DFT results

formula	symmetry	theory	lowest optical phonon frequency at Γ (imaginary shown as negative) [cm^-1]
Ba$_2$PbMoO$_6$	I4/m, #87	CHGNet 0.3.0+D3(BJ) (machine-learned potential)	-29.84